Calculated properties

formula & space group & theory & result \\
\hline
TiMnRuRh & F-43m & r2SCAN & titanium 3d occupation number per atom 2.7; titanium 3d band centre (filled states only, Fermi level at zero) -2.54 eV; manganese 3d occupation number per atom 5.5; manganese 3d band centre (filled states only, Fermi level at zero) -2.87 eV; ruthenium 4d occupation number per atom 7.5; ruthenium 4d band centre (filled states only, Fermi level at zero) -2.46 eV \\
YCu$_2$GaSi & I4mm & r2SCAN & yttrium 4d occupation number per atom 2.2; yttrium 4d band centre (filled states only, Fermi level at zero) -2.54 eV; copper 3d occupation number per atom 9.7; copper 3d band centre (filled states only, Fermi level at zero) -3.57 eV; gallium 4s occupation number per atom 1.2; gallium 4s band centre (filled states only, Fermi level at zero) -7.00 eV \\
Y3Rh3Zn & Cmcm & r2SCAN & yttrium 4d occupation number per atom 2.0; yttrium 4d band centre (filled states only, Fermi level at zero) -2.30 eV; rhodium 4d occupation number per atom 8.5; rhodium 4d band centre (filled states only, Fermi level at zero) -2.38 eV; zinc 3d occupation number per atom 9.9; zinc 3d band centre (filled states only, Fermi level at zero) -7.18 eV \\
C$_{16}$H$_{40}$CuN$_{14}$ & I4/m & r2SCAN+rVV10 & copper 3d occupation number per atom 9.4; band center ε_3d − E$_{VBM}$ of occupied Cu states -2.52 eV; carbon 2p occupation number per atom 3.1; band center ε_2p − E$_{VBM}$ of occupied C states -5.81 eV; nitrogen 2p occupation number per atom 3.2; band center ε_2p − E$_{VBM}$ of occupied N states -5.25 eV \\
Cs3PaU2Se6 & C2/m & r2SCAN+rVV10 & cesium 5p occupation number per atom 6.0; cesium 5p band centre (filled states only, Fermi level at zero) -10.45 eV; protactinium 6d occupation number per atom 2.4; protactinium 5f occupation number per atom 1.8; protactinium 5f band centre (filled states only, Fermi level at zero) -1.18 eV; uranium 6d occupation number per atom 2.1 \\
copper germanide & Imm2 & r2SCAN & copper 3d occupation number per atom 9.8; copper 3d band centre (filled states only, Fermi level at zero) -3.39 eV; germanium 4s occupation number per atom 1.5; germanium 4s band centre (filled states only, Fermi level at zero) -9.15 eV; germanium 4p occupation number per atom 3.2; germanium 4p band centre (filled states only, Fermi level at zero) -4.66 eV \\
C$_{14}$H$_{16}$O & P$\bar{1}$ & r2SCAN+rVV10 & carbon 2p occupation number per atom 2.9; band center ε_2p − E$_{VBM}$ of occupied C states -4.25 eV; hydrogen 1s occupation number per atom 0.7; band center ε_1s − E$_{VBM}$ of occupied H states -4.61 eV; oxygen 2p occupation number per atom 4.6; band center ε_2p − E$_{VBM}$ of occupied O states -3.00 eV \\
CoAgZn2 & P4/mmm & r2SCAN & cobalt 3d occupation number per atom 8.0; cobalt 3d band centre (filled states only, Fermi level at zero) -2.05 eV; silver 4d occupation number per atom 9.9; silver 4d band centre (filled states only, Fermi level at zero) -5.31 eV; zinc 3d occupation number per atom 10; zinc 3d band centre (filled states only, Fermi level at zero) -7.48 eV \\
Sc$_4$Cu$_3$Au & Pmmm & r2SCAN & scandium 3d occupation number per atom 1.9; scandium 3d band centre (filled states only, Fermi level at zero) -1.97 eV; copper 3d occupation number per atom 9.7; copper 3d band centre (filled states only, Fermi level at zero) -3.28 eV; gold 5d occupation number per atom 9.5; gold 5d band centre (filled states only, Fermi level at zero) -5.48 eV \\
ScHf$_2$ZrP$_4$ & P2/m & r2SCAN & scandium 3d occupation number per atom 1.9; scandium 3d band centre (filled states only, Fermi level at zero) -3.38 eV; hafnium 5d occupation number per atom 3.1; zirconium 4d occupation number per atom 3.1; zirconium 4d band centre (filled states only, Fermi level at zero) -3.64 eV; phosphorus 3p occupation number per atom 3.9 \\
Ba$_5$In$_2$Sb & I4/mcm & r2SCAN & barium 5p occupation number per atom 6.0; barium 5p band centre (filled states only, Fermi level at zero) -14.45 eV; indium 5s occupation number per atom 1.5; indium 5s band centre (filled states only, Fermi level at zero) -5.03 eV; indium 5p occupation number per atom 3.2; indium 5p band centre (filled states only, Fermi level at zero) -0.98 eV \\
K$_2$ScHBr$_6$ & P$\bar{1}$ & r2SCAN+rVV10 & potassium 3p occupation number per atom 6.0; band center ε_3p − E$_{VBM}$ of occupied K states -12.09 eV; scandium 3d occupation number per atom 1.5; hydrogen 1s occupation number per atom 0.6; band center ε_1s − E$_{VBM}$ of occupied H states -5.45 eV; bromine 4p occupation number per atom 5.5 \\
Ti$_6$InGa & Pm$\bar{3}$ & r2SCAN & titanium 3d occupation number per atom 2.9; titanium 3d band centre (filled states only, Fermi level at zero) -1.28 eV; indium 5s occupation number per atom 1.2; indium 5s band centre (filled states only, Fermi level at zero) -6.57 eV; indium 5p occupation number per atom 2.8; indium 5p band centre (filled states only, Fermi level at zero) -2.55 eV \\
AuAsO$_2$ & C2 & r2SCAN+rVV10 & gold 5d occupation number per atom 9.5; band center ε_5d − E$_{VBM}$ of occupied Au states -3.48 eV; arsenic 4s occupation number per atom 1.0; band center ε_4s − E$_{VBM}$ of occupied As states -10.43 eV; arsenic 4p occupation number per atom 1.7; band center ε_4p − E$_{VBM}$ of occupied As states -6.25 eV \\
CaAgGe$_2$O$_6$ & C2/c & r2SCAN & silver 4d occupation number per atom 9.4; band center ε_4d − E$_{VBM}$ of occupied Ag states -2.74 eV; germanium 4s occupation number per atom 0.5; band center ε_4s − E$_{VBM}$ of occupied Ge states -7.50 eV; germanium 4p occupation number per atom 1.0; band center ε_4p − E$_{VBM}$ of occupied Ge states -4.32 eV \\
EuPdTeO$_6$ & P312 & r2SCAN & tellurium 5s occupation number per atom 0.7; tellurium 5s band centre (filled states only, Fermi level at zero) -11.14 eV; tellurium 5p occupation number per atom 1.2; tellurium 5p band centre (filled states only, Fermi level at zero) -7.23 eV; oxygen 2p occupation number per atom 4.9; oxygen 2p band centre (filled states only, Fermi level at zero) -4.47 eV \\